## CCCHCO adsorbed on Cu(111)
rev-vdW-DF2 results
remark: this method missed its lab check
formation energy referenced to gas-phase CH4, H2O and H2: 7.61 eV

## interstitial F in amorphous In-Ga-Zn oxide (In:Ga:Zn = 10:1:1), at a site where it rests at charge -1 as a fluoride ion, with F bonded to In at 2.14 Å, In at 2.52 Å, In at 2.54 Å, Fermi level at the conduction band minimum, against ½F2
r2SCAN results
remark: a learned potential made the glass; not checked against measurements; one site in one model
E_form, charge state -1: -3.20 eV

## Mo(N(CH3)2)3 on the Si termination of Mo5Si3(110)
r2SCAN+rVV10//rev-vdW-DF2 results
remark: the same calculation in rev-vdW-DF2 missed its lab check
formation energy referenced to solid Mo and gas-phase CH4, NH3 and H2: 5.15 eV

## Cl_i in a-Ga-Zn-O (Ga:Zn = 1:5), site where it sits as a chloride ion in charge state -1, Cl bonded to two Zn atoms at 2.29 and 2.41 Å, EF at the CBM, relative to ½Cl2
HSE06 results
remark: a learned potential made the glass; not checked against measurements; one site in one model
E_form, charge state -1: -1.85 eV

## NH adsorbed on C54-TiSi2(111) with Si termination
RPBE//rev-vdW-DF2 results
remark: the same calculation in rev-vdW-DF2 missed its lab check
formation energy (reference species: NH3(g), H2(g)): 0.02 eV

## O vacancy near the interfaces of HfO2 over SiO2 on Si(001), 0.1 Å into the amorphous SiO2 from interface 2, the first interface of SiO2 with HfO2, at a site bonded to 2 Hf + 1 Si, Fermi level at the VBM of Si, against O2 molecules
HSE06 results
remark: one site in one model; not converged with the cell's size; not checked against measurements
E_form(q = +2): 4.85 eV

## CH3N(CH2)CHCN(CH2)CH3 adsorbed on Ni-terminated δ-Ni2Si(100) (axes b < a < c)
r2SCAN+rVV10//rev-vdW-DF2 results
remark: the same calculation in rev-vdW-DF2 missed its lab check
formation energy referenced to gas-phase CH4, NH3 and H2: 7.16 eV

## interstitial N2 molecule in amorphous In-Ga-Zn oxide (In:Ga:Zn = 4:2:3), mean of sites neighboring voids, εF at the CBM, chemical potential set by N2 gas
HSE06 results
remark: a learned potential made the glass; not checked against measurements; without dispersion
E_form, charge state 0: 1.72 eV

## C interstitial near the SiO2/4H-SiC(1-100) interface, 1.1 Å into the amorphous SiO2 from interface 1, bonded to 1 C + 1 O at charge +2, bonded to 1 O + 2 Si at charge -2, Fermi level at the VBM of 4H-SiC, against graphite
HSE06 results
remark: one site in one model; not checked against measurements
E_form(q = +1): 2.50 eV
E_form(q = 0): 3.94 eV

## Al(N(CH3)2) adsorbed on Al/Co-terminated CoAl(110)
rev-vdW-DF2 results
remark: this method missed its lab check
formation energy referenced to solid Al and gas-phase CH4, NH3 and H2: 0.00 eV

## Cl_O in amorphous In-Ga-Zn-O (In:Ga:Zn = 3:2:1), oxygen position formerly bound to zinc (2.01 Å) and indium (2.04, 2.10 Å), electron chemical potential at the CBM, atomic references ½Cl2 and ½O2
r2SCAN results
remark: a learned potential made the glass; not checked against measurements; one site in one model; the ion has left its site, so it's more like an interstitial near a neutral vacancy; in a larger cell the conduction band may take its electrons
E_form, charge state -1: 2.30 eV

## interstitial O in amorphous InGaZnO4 of low density (4.75 g/cm³), at a site where it rests at charge 0 as a peroxide ion, with O bonded to In at 2.17 Å, In at 2.25 Å, and O bonded to Zn at 2.09 Å, In at 2.16 Å, Fermi level at the conduction band minimum, against ½O2
HSE06 results
remark: a learned potential made the glass; not checked against measurements, and a related check on crystals missed; one site in one model; includes a lasting rearrangement of the glass
E_form, charge state -2: -1.51 eV

## Rh(CH3)(PF3)2 on the (211) surface of rhodium
rev-vdW-DF2 results
remark: this method missed its lab check; some starts fell apart, so it may be short-lived
formation energy with Rh(s), CH4(g), HF(g), PH3(g) and H2(g) as reference species: -5.15 eV

## ring-closed C(CH2CH3)CH2CH2CHCH adsorbed on the aluminum-terminated (100) face of RuAl
optB88-vdW//rev-vdW-DF2 results
remark: the same calculation in rev-vdW-DF2 missed its lab check
formation energy (reference species: CH4(g), H2(g)): 5.14 eV

## N on O's site in amorphous In-Ga oxide (In:Ga = 3:1), at an O site originally bonded to Ga at 1.89 Å, Ga at 1.98 Å, In at 2.15 Å, In at 2.45 Å, Fermi level at the conduction band minimum, against ½N2 and ½O2
r2SCAN results
remark: a learned potential made the glass; not checked against measurements, and a related check on crystals missed; a single hole may be bound too weakly; one site in one model
E_form, charge state 0: 4.69 eV

## nitrogen substituting for oxygen in amorphous indium gallium oxide with In:Ga = 2:1, oxygen position formerly bound to gallium (1.81 Å) and indium (2.14, 2.28 Å), electron chemical potential at the CBM, atomic references ½N2 and ½O2
HISS results
remark: a learned potential made the glass; not checked against measurements, and a related check on crystals missed; one site in one model
E_form, charge state +1: 6.00 eV
E_form, charge state -1: 3.83 eV

## W(C2H5)F3 on the (110) surface of tungsten
r2SCAN+rVV10//rev-vdW-DF2 results
remark: the same calculation in rev-vdW-DF2 missed its lab check
formation energy referenced to solid W and gas-phase CH4, HF and H2: -2.62 eV

## atomic N adsorbed on Al/Ir-terminated IrAl(110)
rev-vdW-DF2 results
remark: this method missed its lab check
formation energy (reference species: NH3(g), H2(g)): 0.91 eV

## Al(N(CH3)2)(acac) adsorbed on Al/Rh-terminated RhAl(110), acac: acetylacetonate
optB88-vdW//rev-vdW-DF2 results
remark: the same calculation in rev-vdW-DF2 missed its lab check
formation energy with Al(s), CH4(g), H2O(g), NH3(g) and H2(g) as reference species: 2.28 eV

## SiI2OC(CH3)(CHC(CH3)(O))* on mixed Co/Si-terminated CoSi(100)
r2SCAN+rVV10//rev-vdW-DF2 results
remark: the same calculation in rev-vdW-DF2 missed its lab check; an adsorbate has partly split; some starts fell apart, so it may be short-lived; the slab's lower magnetic state isn't used
E_form relative to CH4, H2O, SiH4, HI and H2 gases: 0.47 eV

## Mo((CH3)3CN)2(HN(CH3)2)(N(CH3)2)(NH2) adsorbed on Mo/N-terminated β-Mo2N(001)
rev-vdW-DF2 results
remark: this method missed its lab check; some starts fell apart, so it may be short-lived
formation energy referenced to solid Mo and gas-phase CH4, NH3 and H2: 4.75 eV

## F_i in amorphous Ga2O3, fluoride site in the -1 state, F bound to 2 Ga (2.00, 2.14 Å), EF at the CB edge, ref. ½F2
r2SCAN results
remark: a learned potential made the glass; not checked against measurements; one site in one model
E_form, charge state -1: -3.98 eV

## atomic N adsorbed on Ni/Si-terminated NiSi(010) (axes b < a < c)
optB88-vdW//rev-vdW-DF2 results
remark: the same calculation in rev-vdW-DF2 missed its lab check
formation energy (reference species: NH3(g), H2(g)): -0.29 eV

## an O vacancy near the interface of amorphous SiO2 on amorphous InGaZnO4 (model 2), 4.4 Å into the amorphous InGaZnO4 from interface 2, at a site bonded to 1 Ga + 1 In + 1 Zn, Fermi level at the VBM of amorphous InGaZnO4, against O2 molecules
HISS results
remark: one site in one model; not checked against measurements
E_form(q = 0): 3.84 eV

## Ti(N(CH3)2)2CpN adsorbed on N/Ti-terminated TiN(100)
rev-vdW-DF2 results
remark: this method missed its lab check
formation energy referenced to solid Ti and gas-phase CH4, NH3 and H2: 6.05 eV

## atomic B adsorbed on Mo(111)
r2SCAN+rVV10//rev-vdW-DF2 results
remark: the same calculation in rev-vdW-DF2 missed its lab check
formation energy (reference species: BH3(g), H2(g)): -1.33 eV

## CHC adspecies on the Si-terminated (011) surface of IrSi (cell axes b < a < c)
rev-vdW-DF2 results
remark: this method missed its lab check
formation energy (reference species: CH4(g), H2(g)): 3.19 eV

## amorphous gallium zinc oxide (Ga:Zn = 1:1) with self-trapped holes forming a peroxide defect of charge +2, on atoms within a few Å of an O site at the VBM, initial O–Zn bond lengths 1.84, 1.85 and 1.94 Å, EF at the CBM, relative to the pristine film
DD-PBE0 results
remark: a learned potential made the glass; not checked against measurements, and a related check on crystals missed; one site in one model
E_form, charge state +2: 5.98 eV

## N_O in amorphous In-Ga-Zn-O (In:Ga:Zn = 2:1:1), replacing O that was bonded to In at 2.10, 2.17, 2.19 and 2.38 Å, Fermi energy at the conduction band edge, with respect to ½N2 and ½O2
HISS results
remark: a learned potential made the glass; not checked against measurements, and a related check on crystals missed; one site in one model; includes a lasting rearrangement of the glass
E_form, charge state +1: 6.28 eV

## N_O in amorphous In-Ga-Zn-O (In:Ga:Zn = 5:1:6), replacing O that was bonded to In at 1.99, 2.19, 2.20 and 2.24 Å, Fermi energy at the conduction band edge, with respect to ½N2 and ½O2
HSE06 results
remark: a learned potential made the glass; not checked against measurements, and a related check on crystals missed; a single hole may be bound too weakly; one site in one model
E_form, charge state 0: 4.83 eV

## CH3C(C)CHC(C)CH on the (0001) surface of ruthenium
r2SCAN+rVV10//rev-vdW-DF2 results
remark: the same calculation in rev-vdW-DF2 missed its lab check
formation energy (reference species: CH4(g), H2(g)): 6.88 eV

## Ti(cyclo[CCHCHCHCHCH]) adsorbed on Al-terminated γ-TiAl(110)
r2SCAN+rVV10//rev-vdW-DF2 results
remark: the same calculation in rev-vdW-DF2 missed its lab check; the slab's lower magnetic state isn't used
E_form (ref. Ti(s), CH4(g), H2(g)): 6.24 eV